crystal	space group	case	method	total net spin on carbon atoms [electrons]	total net spin on phosphorus atoms [electrons]	total net spin on silicon atoms [electrons]	total net spin on vanadium atoms [electrons]
4H-SiC	P63mc, hexagonal	phosphorus-for-silicon substitution paired with a vanadium-for-silicon substitution, 4H, q = +1, S = 1/2, Si(k)–Si(k) sites, approx. C1 symmetry	HSE06	-0.08	0.01	0.05	1.02